Simulation summary

With PBEsol, we obtain for W2Ti4C5Si (P3m1) (remark: without LO-TO splitting) a highest optical phonon frequency at Γ of 714 cm-1.
Calculations on Al$_3$CuLa$_3$Ge$_2$ (P$\bar{6}$2m, hexagonal) with PBEsol (remark: without LO-TO splitting) yield a highest optical phonon frequency at Γ of 279 cm-1.
With r2SCAN, we obtain for SnAg$_2$MgSe$_4$ (P$\bar{4}$2m, tetragonal) (remark: without LO-TO splitting) a highest optical phonon frequency at Γ of 286 cm-1.
With PBEsol, we obtain for Tl$_2$MgCaCl$_6$ (R$\bar{3}$, rhombohedral) (remark: without LO-TO splitting) a highest optical phonon frequency at Γ of 274 cm-1.
Calculations on ScLiK$_2$I$_2$Br$_4$ (I4/m, tetragonal) (+1.5% biaxial strain parallel to (110)) with r2SCAN (remark: without LO-TO splitting) yield a highest optical phonon frequency at Γ of 266 cm-1.
Calculations on ClI (P21/c) with HSE06+D3 (remark: without LO-TO splitting) yield a highest optical phonon frequency at Γ of 355 cm-1.
Calculations on In$_3$ScO$_6$ (P$\bar{6}$m2, hexagonal) with PBEsol (remark: without LO-TO splitting) yield a highest optical phonon frequency at Γ of 638 cm-1.
Calculations on Au$_5$GeSb (P4/mmm, tetragonal) with MACE-MPA-0 (machine-learned potential) (remark: without LO-TO splitting) yield a highest optical phonon frequency at Γ of 140 cm-1.
Calculations on ScCaSe$_2$ (P4/mmm, tetragonal) with LDA (remark: without LO-TO splitting) yield a highest optical phonon frequency at Γ of 280 cm-1.
Calculations on IrCuIn4 (P4/mmm) with PET-OMAD-S (machine-learned potential) (remark: without LO-TO splitting) yield a highest optical phonon frequency at Γ of 174 cm-1.
With CHGNet 0.3.0 (machine-learned potential), we obtain for GeC (P-6m2) (-1% biaxial strain in the (0001) plane) (remark: without LO-TO splitting) a highest optical phonon frequency at Γ of 897 cm-1.
Calculations on MgNiTh2N4 (Pmm2) (+3% shear strain between [001] and [100]) with PET-MAD-S 1.6 (machine-learned potential) (remark: without LO-TO splitting) yield a highest optical phonon frequency at Γ of 603 cm-1.